When a neutral vacancy on the oxygen sublattice (VO) in Ba2ZnWO6 (Fm-3m, no. 225) (30-atom cell) is calculated with HSEsol, the computed largest energy gap near the Fermi level is 1.779 eV and the computed ε(lowest unoccupied) − ε(highest occupied) is 1.411 eV.